[GAM] Zn5SSe3Te (R3m), (11-20)-oriented surface, 8.0 Å thick film (remark: doubtful: it includes the strain energy of another functional's geometry): surface energy = 0.21 J/m²
[BEEF-vdW] SrCaAg2, (110) film, about 11 Å thick, with Ba for the outermost Ca: density of states within about 0.2 eV of the Fermi level = 0.869 states/eV per atom
[MACE-MPA-0 (machine-learned potential)] NaAgGaAlO4 (I-4): formation energy = -2.01 eV per atom
[r²SCAN+rVV10] Mg2RuSn (P6_3/mmc), neutral magnesium-on-ruthenium antisite defect, 32-atom supercell (remark: doubtful: the average over energy may be far from the value at the Fermi level itself, and can even change the other way): density of states within about 0.4 eV of the Fermi level = 0.505 states/eV per atom
[PBEsol] YZn3N3 (P63/mmc), Si substituting for N (6-fold site), 16.7% Si (remark: doubtful): net spin moment of the cell = 0.146 μB, largest spin moment on one atom = 0.033 μB
[r²SCAN] Y3Pt12Ga (P4/mmm), neutral Pt vacancy (site 1 of 5), 32-atom cell: mean outward shift of the defect site's first shell of neighbours = -0.002 Å, largest shift of a host atom = 0.036 Å
[rev-vdW-DF2] Bi2TeSe3Cl8 (P1): energy of mixing from BiTe2Cl4 and BiSe2Cl4 in the P-1 structure = -10.37 meV/atom
[HSE06] Sr2MoO5 (C2/m), Ta substituting for Mo, 1 in 4: calculated widest gap near the Fermi level = 3.733 eV, calculated gap between filled and empty levels = 0.000 eV